beta-zirconium monosilicide [#63] by N12-SX => theoretical E_g 0.0 eV; vs experimental value: ZrSi (B27, Pnma): band gap = 0 eV (metallic, no gap)
Pb₃Hg₃S₄Se₂ [#156] by WC (remark: doubtful: the gap is so narrow that the bands may be crossed or inverted) => theoretical E_g 0.1 eV
TiSi₄C₅ [#8] by HISS+SOC => theoretical E_g 0.0 eV
gamma-TiCu, +4.5% [100]/[001] shear strain by GGA-PBEsol => theoretical E_g 0.0 eV